Simulation summary

Compound	Symmetry	System	Functional	Remark	Change in the rigid work of separation per Co atom (from the pure crystal's) [eV]	Peak traction (in rigid separation, estimated at r2SCAN's peak opening) [GPa]	Relative change in the peak traction (from the pure crystal's, estimated at r2SCAN's peak opening) [%]
Ru	P63/mmc	cleavage through a sheet of Co on Ru sites in the (0001) plane, 3.95 Co per nm² or 1 per 4 primitive cells of the plane, neutral cell, cut between atomic planes 2.13 Å apart	PBEsol on rescaled r2SCAN geometries	not checked against measurements; may be of another magnetic state	-0.26	41.4	-1.6